First-principles data

| Formula | Space group | Case | Method | Remark | Result |
|---|---|---|---|---|---|
| Ti3Sn | Pm-3m | +0.8% equibiaxial strain in (001) | WC | - | DOS near EF (about ±0.2 eV) 1.463 states/eV per atom; ⟨vF⟩ 2.003 10⁵ m/s; E_strained − E_unstrained 0.155 meV atom⁻¹; average of the two in-plane principal stresses (tension taken as positive) 0.242 GPa |
| Nb4Ta3TiSi4 | C2/m | - | GGA-PBEsol | - | DOS near EF (about ±0.4 eV) 0.588 states/eV per atom; arithmetic mean of the Voigt and Reuss shear moduli 70.36 GPa; Young's modulus E in the Hill approximation 188.0 GPa; highest Γ-point phonon frequency of the simulation cell 402.1 1/cm; Poisson's ratio from the Hill-averaged bulk and shear moduli 0.336; speed of sound (longitudinal, polycrystalline) 5.562 km/s |
| Ni3Sb | I4/mmm | - | WC | - | DOS near EF (about ±0.2 eV) 0.768 states/eV per atom; ⟨vF⟩ 3.849 10⁵ m/s |
| ScPd5S | P4/mmm | - | SevenNet-l3i5 (machine-learned potential) | - | arithmetic mean of the Voigt and Reuss shear moduli 40.41 GPa; Young's modulus E in the Hill approximation 110.8 GPa; single-crystal elastic constant C11 190.7 GPa; single-crystal elastic constant C12 133.2 GPa; single-crystal elastic constant C13 112.3 GPa; single-crystal elastic constant C33 198.9 GPa |
| WNbC2 | Pmm2 | - | GGA-PBEsol | - | DOS near EF (about ±0.2 eV) 0.617 states/eV per atom; ⟨vF⟩ 3.686 10⁵ m/s |
| K2BaSrSb2 | P-4m2 | - | LDA | - | calculated energy gap 1.03 eV |
| Hg2Cd3S2Te3 | Imm2 | - | r²SCAN | - | D_calc 6.315 g/cm3; mean nearest-neighbour distance 2.685 Å; a-axis length 4.470 Å; unit cell dimension b 4.471 Å; c-axis length 31.19 Å; Cd-site bond length averaged over the 4 nearest neighbours 2.703 Å |
| GaAl4BP6 | Cm | - | GGA-PBEsol | - | mean atomic volume 18.8 Å³ per atom |
| Nb4B2SnSe | P-6m2 | - | LDA | - | mean atomic volume 15.2 Å³ per atom |
| AcAgOSe | P4/nmm | - | HSE | - | calculated energy gap 1.94 eV |
| Ta4Mo3 | R-3m | at the lattice parameters of V4Mo3 | GGA-PBEsol | - | room-temperature resistivity 3.6 μΩ·cm |
| BeCd2Te3 | P3m1 | - | r²SCAN | - | mean atomic volume 30.9 Å³ per atom |
| gamma-TiAl | P4/mmm | - | LDA | - | softest optical mode frequency at q = 0 (negative if unstable) 274.2 1/cm |
| Mg3Pt2Au | P4/mmm | -0.75% biaxial strain in the (110) plane | r²SCAN | - | DOS near EF (about ±0.2 eV) 0.228 states/eV per atom; E_strained − E_unstrained 1.018 meV atom⁻¹; average of the two in-plane principal stresses (tension taken as positive) -1.421 GPa |
| K2ZrRuO6 | Amm2 | - | GGA-PBEsol | - | θD from elastic constants 389.6 K |
| Ca4SSe3 | Pmmm | - | r²SCAN | - | softest optical mode frequency at q = 0 (negative if unstable) 91.03 1/cm; mean κ_lat (T = 300 K) 10.67 W m⁻¹ K⁻¹; average κL at 300 K (isotopically pure) 11.23 W m⁻¹ K⁻¹ |
| MnAlIn | Imma | - | r2SCAN+SOC | not the ground state | DOS near EF (about ±0.4 eV) 0.503 states/eV per atom; maximum site-projected spin moment 3.256 μB; maximum on-site orbital magnetic moment (absolute value) 0.009 μB |
| ordered HgSe0.5S0.5 | P1 | - | MACE-MPA-0+D3(BJ) (machine-learned potential) | - | K0 27 GPa |
| InAl3Sb2As2 | Cm | -1.6% biaxial strain in the (010) plane | PET-MAD-S 1.6+D3(BJ) (machine-learned potential) | - | softest optical mode frequency at q = 0 (negative if unstable) 36.28 1/cm |
| ScPd5P | P4/mmm | - | HSE | - | mean atomic volume 15.3 Å³ per atom |
| AgHgPO4 | Pc | - | HSE | - | calculated minimum direct band gap 2.872 eV |
| Co4AlIn2Ge | Pmmm | - | GGA-PBEsol | - | net spin moment 0.23 μB/atom |
| Ti10PbSi | C2/m | - | HSE | - | E_form -0.15 eV/atom |
| Hf3Nb3Pd2 | Immm | - | GGA-PBEsol | - | E_form -0.22 eV/atom |
| NbSi2C3 | P3m1 | - | GGA-PBEsol | - | DOS near EF (about ±0.2 eV) 0.495 states/eV per atom; ħω_p (directional average) 2.932 eV; Drude plasma frequency for light polarized in the basal plane 3.028 eV; free-carrier plasma energy in the c direction 2.728 eV; directionally averaged resistivity–mean free path product 14.77 10⁻¹⁶ Ω m²; ρλ perpendicular to the c-axis 14.07 10⁻¹⁶ Ω m² |
| Cu2AlGaS4 | I-4 | - | r²SCAN | - | softest optical mode frequency at q = 0 (negative if unstable) 83.02 1/cm |
| MnRuNiAl | F-43m | - | PET-OMat-S (machine-learned potential) | - | mean atomic volume 12.9 Å³ per atom |
| Sr2SbSnAs | P21/m | - | HISS | - | calculated minimum direct band gap 1.227 eV |
| Zr2Pt2GaAs | I-42d | - | r²SCAN | - | calculated energy gap 1.22 eV |
| SrAuZn2Ga | I4mm | - | BLYP | - | DOS near EF (about ±0.2 eV) 0.491 states/eV per atom |
| Hf2ZrN | C2 | - | HSE | - | E_form -1.02 eV/atom |
| HfTe | P-6m2 | - | GGA-PBEsol | - | single-crystal elastic constant C33 208.2 GPa; single-crystal elastic constant C44 117.9 GPa; Poisson's ratio from the Hill-averaged bulk and shear moduli 0.259; speed of sound (longitudinal, polycrystalline) 4.209 km/s; shear sound speed (polycrystalline) 2.400 km/s; θD from elastic constants 280.7 K |